Calculated properties

compound	symmetry	case	method	result
ordered GaSe₀.₅S₀.₅	-	2D sheet	WC	ionization energy 5.9 eV
ordered WSe₀.₂₅Te₁.₇₅	Pm, No. 6	2D sheet, 2 layers thick	LDA	WF 4.6 eV